When acetylacetone (enol) adsorbed on α-cristobalite SiO2(101) with 4.9 Si-H per nm² (adsorbed as the whole molecule, 0.61 per square nanometre) is calculated with r²SCAN+rVV10 (remark: at best metastable, as a reacted form is lower in r2SCAN+rVV10), the shortest adsorbate-surface O(ads)···Si(surf) contact (non-bonded) is 3.30 Å.